Computed values

* Dy3 Os1 Si3 (C2/m): r2SCAN meta-GGA shear modulus 73 GPa, Young's modulus 179 GPa
* C5 Ti6 (C2/m): r²SCAN+rVV10 shear modulus 175 GPa, Young's modulus 415 GPa
* Ag8 F28 Nb1 Sc3 Zn4 (P1): r2SCAN meta-GGA shear modulus 17 GPa, Young's modulus 45 GPa
* magnesium antimonate (P-31m): r2SCAN meta-GGA shear modulus 70 GPa, Young's modulus 178 GPa
* Li2BaIn (Pmmn): r2SCAN meta-GGA shear modulus 8 GPa, Young's modulus 21 GPa
* cobalt hexafluorozirconate (R-3): r²SCAN+rVV10 shear modulus 25 GPa, Young's modulus 54 GPa
* S4 Se1 Zn5 (R3m): r²SCAN+rVV10 shear modulus 34 GPa, Young's modulus 89 GPa
* LaAg5Cd7 (Imm2): r²SCAN+rVV10 shear modulus 18 GPa, Young's modulus 51 GPa
* Al1 P18 Sb18 Sc35 (P3m1): r2SCAN meta-GGA shear modulus 50 GPa, Young's modulus 125 GPa
* AgSb3 (R-3m): r²SCAN+rVV10 shear modulus 26 GPa, Young's modulus 70 GPa
* LuTiTaO6 (P21/c): r2SCAN meta-GGA shear modulus 79 GPa, Young's modulus 205 GPa
* Bi2 Pt3 Se2 (C2/m): r2SCAN meta-GGA shear modulus 15 GPa, Young's modulus 41 GPa
* Mg2 Pd5 Tl1 (Pbam): r2SCAN meta-GGA shear modulus 51 GPa, Young's modulus 134 GPa
* O1 P1 Sm1 Zn1 (R-3m): r2SCAN meta-GGA shear modulus 60 GPa, Young's modulus 151 GPa
* Nb7 P4 (C2/m): r2SCAN meta-GGA shear modulus 112 GPa, Young's modulus 285 GPa
* Li2 Mo3 S4 (P1): r²SCAN+rVV10 shear modulus 38 GPa, Young's modulus 98 GPa
* zircon-type erbium orthophosphate: r2SCAN meta-GGA shear modulus 72 GPa, Young's modulus 188 GPa
* Fe1 Pt8 (I4/mmm): r2SCAN meta-GGA shear modulus 87 GPa, Young's modulus 235 GPa
* Co4 Mg1 Ti3 (R-3m): r2SCAN meta-GGA shear modulus 91 GPa, Young's modulus 226 GPa
* moganite-type aluminium phosphate: r2SCAN meta-GGA shear modulus 24 GPa, Young's modulus 53 GPa; vs experimental value: AlPO4 (berlinite, P3121): shear modulus 33 GPa (298 K, isotropic average, constant electric field)
* bismuth monotelluride (P-3m1): r²SCAN+D4 shear modulus 18 GPa, Young's modulus 44 GPa
* In1 Rb1 (R-3m): r²SCAN+rVV10 shear modulus 4 GPa, Young's modulus 9 GPa
* In11 Mo12 O48 Y1 (Cmmm): r²SCAN+U shear modulus 85 GPa, Young's modulus 223 GPa
* Cu2 Hg1 S1 Si1 Te3 (Cm): r²SCAN+rVV10 shear modulus 24 GPa, Young's modulus 64 GPa